Simulation summary

At the ωB97X-D3(BJ) level, the post-reaction complex of the ligand exchange ReCl5 + SiH2Cl2 → ReHCl4 + SiHCl3 in the gas phase (triplet electronic state) shows an entropy relative to the separated reactants at 298 K and 1 bar of -151.4 J/(mol K), a Hirshfeld charge of the first reactant fragment of -0.12 e and an excess of spin-up over spin-down electrons on the first reactant's atoms of 2.01.
According to ωB97X-D3(BJ), the pre-reactive complex for the oxidative addition reaction RhCl3 + CH3CH2I → Rh(C2H5)Cl3I in the gas phase (spin-zero state) (remark: a ground state's spin is unsure) has an entropy relative to the separated reactants at 298 K and 1 bar of -163.1 J/(mol K).